According to a mean-field microkinetic model on RPBE//rev-vdW-DF2 (worse than guessing on published processes), thermal ALD of Rh on Rh(111) from [RhCl(PF3)2]2, then AlH3(N(CH3)3) (doses: 10 Pa for 2 s then 100 Pa for 10 s, with 5 s purges) (remark: this model missed its lab check; saturation is unsure, as dense layers rebuild the surface; self-limited growth, with solid RhAl favoured) has a net number of Rh atoms deposited per unit area per cycle at 100 °C of 3.8 atoms/nm².